Simulation summary

| Crystal | Space group | Case | Method | Remark | Result |
|---|---|---|---|---|---|
| SiCH2CHCH2/CoSi2(111) (Si-terminated) | - | - | RPBE//rev-vdW-DF2 | the same calculation in rev-vdW-DF2 missed its lab check | formation energy relative to CH4(g), SiH4(g) and H2(g) 2.85 eV |
| NbReSi | P-62m, #189 | cell and coordinates from the r²SCAN meta-GGA | PBEsol + Boltzmann transport with a constant relaxation time | the same calculation in r2SCAN missed its lab check on Hall coefficients for a constant mean free path; so anisotropic that a polycrystal's value can lie far from the mean | ordinary RH (B ∥ a, B → 0, 295 K) -1.42 ×10⁻¹⁰ m³/C; initial slope dρ_H/dB of the ordinary Hall resistivity at 295 K for B ∥ c (negative if electron-like) 0.369 ×10⁻¹⁰ m³/C; direction-averaged initial slope dρ_H/dB of the ordinary Hall resistivity at 295 K (negative if electron-like) -0.826 ×10⁻¹⁰ m³/C |
| a-InGaZnO4 (low density, 5.53 g/cc) | - | In atom (bonded to 4 O; to 5 O without the defect; 2.51 Å from the defect) at an O vacancy holding one H (charge -1; as H on metal; the missing O was bonded to 4 In; nearest metals In at 1.9 Å, In at 2.0 Å, In at 2.5 Å, In at 2.7 Å and Ga at 3.6 Å) | DFT (r2SCAN) | such values missed their lab check, which had only other elements; a learned potential made the glass; metals trap two of the electrons, and in HSE06 such forms are almost never as stable as charge +1; includes a lasting rearrangement of the glass | nuclear quadrupole interaction constant C_Q(¹¹⁵In) 274 MHz; EFG asymmetry parameter η 0.31 |
| La-doped tetragonal (P42/nmc) Hf0.5Zr0.5O2 with La on 12.5% of cation sites and compensating vacancies on 3.12% of O sites | - | zero stress, one Hf14Zr14La4O62 special quasirandom structure (SQS) | hybrid DFT (HSE06) | the same calculation in r2SCAN+rVV10 missed its lab check; the tetragonal cell is distorted, and is tetragonal only on average | mean static relative permittivity at constant strain 40.7; minimum principal static dielectric constant (clamped, constant strain) 30.1; intermediate principal clamped static permittivity ε^S 37.6; largest principal static dielectric constant at fixed strain 54.5 |